Simulation summary

Q: What does r2SCAN+rVV10 give for amorphous As12Te88 (remark: a learned potential made the glass)?
A: The density is 5.657 g/cm³, the Young's modulus is 18.8 GPa, the mean coordination is 2.32, the mean bond length is 2.791 Å and the formation energy is 0.127 eV/atom.

Q: What does r2SCAN+rVV10 give for amorphous Si63Al22B10Y5 oxynitride with 63% N (remark: a learned potential made the glass)?
A: The density is 3.017 g/cm³, the Young's modulus is 172 GPa, the mean coordination of the cations is 4.08, the mean bond length is 1.778 Å and the formation energy is -1.79 eV/atom.

Q: What does r2SCAN+rVV10 give for amorphous Ta61Ti39 oxide (remark: a learned potential made the glass)?
A: The density is 6.456 g/cm³, the Young's modulus is 102 GPa, the mean coordination of the cations is 5.63, the mean bond length is 1.952 Å and the formation energy is -3.11 eV/atom.

Q: What does r2SCAN+rVV10 give for amorphous In₀.₄₇Zn₀.₂₄Si₀.₂₃Ga₀.₀₆O₁.₄₉ (remark: a learned potential made the glass)?
A: The density is 5.382 g/cm³, the Young's modulus is 90.1 GPa, the mean coordination of the cations is 4.84, the mean bond length is 2.002 Å and the formation energy is -2.07 eV/atom.

Task: estimate the r2SCAN+rVV10 result for amorphous S₀.₃₉Te₀.₃₅Ge₀.₂₆ (remark: a learned potential made the glass).
Answer: density 4.047 g/cm³, Young's modulus 18.4 GPa, mean coordination 2.55, mean bond length 2.416 Å and formation energy -0.140 eV/atom

Task: estimate the r2SCAN+rVV10 result for amorphous Ti64Pb36 oxide (remark: a learned potential made the glass).
Answer: density 5.863 g/cm³, Young's modulus 69.5 GPa, mean coordination of the cations 5.56, mean bond length 2.160 Å and formation energy -2.77 eV/atom

Q: What does r2SCAN+rVV10 give for amorphous S₀.₄₈Te₀.₄₇Ge₀.₀₅ (remark: a learned potential made the glass)?
A: The density is 4.255 g/cm³, the Young's modulus is 16.9 GPa, the mean coordination is 2.24, the mean bond length is 2.485 Å and the formation energy is 0.0762 eV/atom.

Q: What does r2SCAN meta-GGA give for amorphous Co68B21Ni11 (remark: a learned potential made the glass)?
A: The density is 8.356 g/cm³, the mean coordination is 12.0, the mean bond length is 2.393 Å and the formation energy is 0.0361 eV/atom.

Q: What does r2SCAN meta-GGA give for Zr₀.₅B₀.₃₁Al₀.₁₉ glass (remark: a learned potential made the glass)?
A: The density is 5.440 g/cm³, the mean coordination is 11.2, the mean bond length is 2.827 Å and the formation energy is -0.353 eV/atom.

Task: estimate the a learned potential result for amorphous Sb15S85.
Answer: density 2.776 g/cm³ and number density 36.73 atoms/nm³

Q: What does r2SCAN+rVV10 give for amorphous arsenic-antimony-tellurium (50 at.% As, 20 at.% Sb and 30 at.% Te) (remark: a learned potential made the glass)?
A: The density is 5.567 g/cm³, the Young's modulus is 27.2 GPa, the mean coordination is 2.78 and the formation energy is 0.0903 eV/atom.

Q: What does r2SCAN+rVV10 give for amorphous Zr₀.₅₁Bi₀.₃₅La₀.₁₄O₁.₇₅ (remark: a learned potential made the glass)?
A: The density is 6.633 g/cm³, the Young's modulus is 82.9 GPa, the mean coordination of the cations is 5.91, the mean bond length is 2.227 Å and the formation energy is -2.91 eV/atom.

Q: What does r2SCAN meta-GGA give for Fe₀.₄₈Co₀.₂₉B₀.₂₃ glass (remark: a learned potential made the glass)?
A: The density is 7.648 g/cm³, the mean coordination is 12.2, the mean bond length is 2.433 Å and the formation energy is -0.00614 eV/atom.

Q: What does r2SCAN+rVV10 give for amorphous Hf54Al36Y10 oxide (remark: a learned potential made the glass)?
A: The density is 7.230 g/cm³, the Young's modulus is 153 GPa, the mean coordination of the cations is 5.81, the mean bond length is 2.048 Å and the formation energy is -3.58 eV/atom.

Task: estimate the r2SCAN+rVV10 result for amorphous antimony-sulfur (60 at.% Sb and 40 at.% S) (remark: a learned potential made the glass).
Answer: density 4.916 g/cm³, Young's modulus 25.1 GPa, mean coordination 2.71, mean bond length 2.661 Å and formation energy -0.0704 eV/atom

Task: estimate the r2SCAN+rVV10 result for amorphous S₀.₄₉Ge₀.₃Sb₀.₂₁ (remark: a learned potential made the glass).
Answer: density 3.983 g/cm³, Young's modulus 27.5 GPa, mean coordination 2.82, mean bond length 2.432 Å and formation energy -0.155 eV/atom

Q: What does a learned potential give for amorphous Se₀.₅As₀.₃₁Ge₀.₁₉?
A: The density is 4.239 g/cm³, the number density is 33.36 atoms/nm³ and the mean coordination is 2.703.

Task: estimate the r2SCAN meta-GGA result for Fe₀.₆₆Ta₀.₁₉Si₀.₁₅ glass (remark: a learned potential made the glass).
Answer: density 9.660 g/cm³, mean coordination 12.5, mean bond length 2.649 Å and formation energy -0.0322 eV/atom

Task: estimate the r2SCAN meta-GGA result for Co₀.₇B₀.₂₄Fe₀.₀₆ glass (remark: a learned potential made the glass).
Answer: density 8.174 g/cm³, mean coordination 12.2, mean bond length 2.388 Å and formation energy 0.0106 eV/atom

Q: What does r2SCAN+rVV10 give for amorphous S₀.₅Te₀.₄₅As₀.₀₅ (remark: a learned potential made the glass)?
A: The density is 4.207 g/cm³, the Young's modulus is 15.9 GPa, the mean coordination is 2.15, the mean bond length is 2.466 Å and the formation energy is 0.114 eV/atom.

Task: estimate the a learned potential result for amorphous tantalum silicon yttrium oxynitride (Ta₀.₃₈Si₀.₃₇Y₀.₂₅O₁.₂₈N₀.₅₂₃).
Answer: density 5.581 g/cm³, number density 72.90 atoms/nm³ and mean coordination of the cations 5.21

Q: What does r2SCAN meta-GGA give for Fe₀.₆₅Co₀.₂Zr₀.₁B₀.₀₅ glass (remark: a learned potential made the glass)?
A: The density is 7.654 g/cm³, the mean coordination is 12.4, the mean bond length is 2.612 Å and the formation energy is 0.0380 eV/atom.

Q: What does r2SCAN meta-GGA give for Fe₀.₅₈B₀.₂Co₀.₁₄W₀.₀₈ glass (remark: a learned potential made the glass)?
A: The density is 8.866 g/cm³, the mean coordination is 12.2, the mean bond length is 2.492 Å and the formation energy is 0.0764 eV/atom.

Task: estimate the r2SCAN+rVV10 result for amorphous Al46Ca25Sr22Si7 oxide (remark: a learned potential made the glass).
Answer: density 3.299 g/cm³, Young's modulus 80.4 GPa, mean coordination of the cations 5.05, mean bond length 2.170 Å and formation energy -3.24 eV/atom